compound; space group; system; method; remark; result
GaCrTeO6; P42nm, #102; -; r2SCAN+rVV10; -; cell volume per atom 10.3 Å³/atom
WPd7; Fm-3m, #225; -; r2SCAN; -; "crystallographic density D_x 12.97 g/cm3; energy relative to the most stable decomposition products 120 meV per atom; atomisation energy per atom 4.57 eV per atom; total density of states (TDOS) at E_F 0.69 per eV per atom"
ZrMoN2; Pnma, #62; elements: metals; r2SCAN; -; minimum site-exchange energy of two unlike atoms 2.32 eV
HfVSi; P4/nmm, #129; -; r2SCAN; -; bulk modulus K 171 GPa
MgVO3; Cmcm, #63; bands: r2scan; constrained RPA (on r2SCAN's bands without spin); -; "partially screened Coulomb interaction U of the frontier d bands (cRPA) 3.9 eV; U/W (cRPA, frontier d bands) 5.24; interionic electron-transfer cost normalised to the hopping-induced spread of the orbitals 5.13"
Sr2Zn3O5; Immm; (011) surface; r2SCAN; -; surface energy per unit area 0.97 J/m^2
Mn4FeGa (001); C2/m, #12; -; RPBE; on the Mn side of (001), next to Fe and Mn; "RPBE energy barrier for dissociative chemisorption of N2(g) 0.63 eV; dissociative chemisorption energy of N2 with fragments on neighbouring sites at the RPBE level -2.21 eV"
Mg2SnF6; C2/c; -; HSE06; -; formation enthalpy -3.19 eV per atom